Calculated properties

formula  symmetry  case  method  remark  result
alpha-quartz silicon dioxide  -  interstitial F atom adjacent to Sn on the Si site, charge 0, spin 1/2, about C1 symmetry  DD-PBE0 on HSE06 geometries  HSE06, which gave the structure, may spread the hole too far  integrated spin density summed over all F sites 0.22 electrons; integrated spin density summed over all O sites 0.80 electrons; integrated spin density summed over all Si sites 0.00 electrons; integrated spin density summed over all Sn sites -0.01 electrons
wurtzite GaN  P63mc  interstitial F next to interstitial H, charge +1, spin 1/2, about C1 symmetry  PBEsol on HSE06 geometries  a lower, rearranged state exists  integrated spin density summed over all F sites 0.11 electrons; integrated spin density summed over all Ga sites 0.01 electrons; integrated spin density summed over all H sites 0.04 electrons; integrated spin density summed over all N sites 0.84 electrons
monoclinic hafnia  P2_1/c, #14  interstitial H atom adjacent to an interstitial F atom, charge -1, spin 1/2, about C1 symmetry  HSE  this charge is never the stable one  integrated spin density summed over all F sites 0.00 electrons; integrated spin density summed over all H sites 0.01 electrons; integrated spin density summed over all Hf sites 0.65 electrons; integrated spin density summed over all O sites 0.33 electrons
rutile TiO2  P42/mnm  F on O's site, charge 0, spin 1/2, about Cs symmetry  PBEsol on HSE06 geometries  -  integrated spin density summed over all F sites 0.01 electrons; integrated spin density summed over all O sites 0.02 electrons; integrated spin density summed over all Ti sites 0.97 electrons